First-principles data

Within r2SCAN, Co2 Nb1 [P63/mmc, #194] (-1.6% biaxial strain in the (0001) plane) (remark: doubtful) is found to have a magnetic moment per atom of 0.8 Bohr magnetons per atom.
Within r2SCAN, CaWMnP2 [I-4m2] (+2% uniaxial strain along [100], other dimensions held) is found to have a magnetic moment per atom of 0.6 Bohr magnetons per atom.
Co4Pd3Ni3 [P3m1] (+2% uniaxial strain along [11-20], other dimensions held) was studied in PBEsol, where its magnetic moment per atom equals 1.0 Bohr magnetons per atom.
Within HSE06, Au3 Mn1 Ti4 [P4/mmm, #123] (on the lattice of Ti4MnCu3) is found to have a magnetic moment per atom of 0.3 Bohr magnetons per atom.
Within rMS-RPBEl, Fe1 Ir3 Mn4 [I4/mmm, #139] is found to have a magnetic moment per atom of 1.9 Bohr magnetons per atom.
Co4 Fe1 Mn4 Pt1 [P4mm, #99] was studied in HSE06 (remark: doubtful: the cell isn't fully relaxed), where its magnetic moment per atom equals 2.6 Bohr magnetons per atom.
Co1 Ni9 Pd2 [P4/mmm, #123] was studied in r2SCAN, where its magnetic moment per atom equals 0.8 Bohr magnetons per atom.
Within PBEsol, Co12 Mo2 Ta1 W1 [P-6m2, #187] (-1% biaxial strain in the (0001) plane) is found to have a magnetic moment per atom of 0.1 Bohr magnetons per atom.
Li4FeN2 [Immm] was studied in r2SCAN+rVV10, where its magnetic moment per atom equals 0.4 Bohr magnetons per atom.
Co1 Ni3 Pt4 [I4/mmm, #139] (at 4.5 GPa) was studied in TPSS, where its magnetic moment per atom equals 0.7 Bohr magnetons per atom.
La2 Ni1 O6 V1 [R-3, #148] (at 4.5 GPa) was studied in r2SCAN+rVV10, where its magnetic moment per atom equals 0.1 Bohr magnetons per atom.
Within PBEsol+SOC, Co1 Fe5 Ni3 Pt1 [P4mm, #99] (+1.6% biaxial strain in the (001) plane) is found to have a magnetic moment per atom of 1.7 Bohr magnetons per atom.
Within rev-vdW-DF2, Co3 Ga2 Ir1 Mn2 [P-4m2, #115] is found to have a magnetic moment per atom of 1.0 Bohr magnetons per atom.
Ag1 Ni1 Rh5 [R3m, #160] was studied in r2SCAN, where its magnetic moment per atom equals 0.2 Bohr magnetons per atom.
Cl6 Ni2 Pb1 [P-31m, #162] was studied in r2SCAN, where its magnetic moment per atom equals 0.4 Bohr magnetons per atom.
Within r2SCAN, O1 Pr1 Se2 V1 [C2/m, #12] (-1% biaxial strain in the (001) plane) is found to have a magnetic moment per atom of 0.8 Bohr magnetons per atom.